Computed values

Calculations on orthorhombic Mn5K2S6 (#22) with DFT-r2SCAN yield a net magnetization of 0.38 μ_B/atom.
Calculations on orthorhombic Zn6Ir (#65) with DFT-r2SCAN yield a net magnetization of 0.00 μ_B/atom.
Calculations on orthorhombic Mo5Ta3B7 (#25) with DFT-PBE yield a net magnetization of 0.00 μ_B/atom.
With DFT-r2SCAN, we obtain for CsVMoO6 (Imma) a net magnetization of 0.00 μ_B/atom.